First-principles data

crystal; symmetry; case; method; remark; result
GeSi₃C₃Sn; No. 156; -; vdW-DF; doubtful: the average over energy may be far from the value at the Fermi level itself, and can even change the other way; density of states within about 0.4 eV of the Fermi energy 0.142 states/eV per atom
Na₂HF; No. 123; -; rev-vdW-DF2; -; average volume per atom 12.9 Å³ per atom
Fe₃NiSi₂; No. 38; -; PBEsol; -; total magnetic moment per atom 0.80 μB per atom
ordered Ta₀.₂₅Nb₀.₇₅; No. 225; Hᵢ⁰, 32-atom cell; revPBE; -; density of states within about 0.4 eV of the Fermi energy 1.297 states/eV per atom